DFT results

aluminium nitride, complex of lithium replacing aluminum and titanium replacing aluminum (Li_Al–Ti_Al), charge +1, spin 1, about C1 symmetry, nucleus: Al with 4 N at 1.86 to 1.89 Å, 1.89 Å from the atom with the most spin | DD-PBE0 on HSE06 geometries (remark: the ground state is unsure; the sign means little, as η is near 1) | e²qQ/h of ²⁷Al: -3.93 MHz
clean GaAs(110), O atom (in CH3O; bonded to C, and to Ga of the surface) of the adsorbed product of the step MeOH → OMe* + H* (MeOH dissociates at a bond to H), coverage 0.74 × 10¹⁴ cm⁻² | PBEsol ΔSCF on r²SCAN+rVV10 geometries (remark: not checked against measurements; the product may have lower forms) | O 1s XPS chemical shift referenced to gaseous methanol (O bonded to H and C): -3.90 eV